Calculated properties

When a Ga atom (bonded to 5 O; 2.14 Å from the defect) at an O vacancy holding one H (charge +1; as H on metal; the missing O was bonded to 3 Ga; nearest metals Ga at 1.6 Å, Ga at 2.1 Å, Ga at 2.7 Å, Ga at 2.8 Å and In at 3.3 Å) in a-InGaZnO4 (cooling rate 3 K/ps) is calculated with HSE06 on r²SCAN geometries (remark: such values missed their lab check; a learned potential made the glass; includes a lasting rearrangement of the glass), the ⁷¹Ga quadrupole coupling C_Q (eQV_zz/h) is -24.9 MHz.